Crystal, Space group, Case, Functional, Electron affinity χ [eV], expt.
wurtzite CdTe, P63mc, "(10-10) surface, 4.0 Å film", r2SCAN+rVV10, 3.4, CdTe (F-43m): electron affinity 4.28 eV (p-type)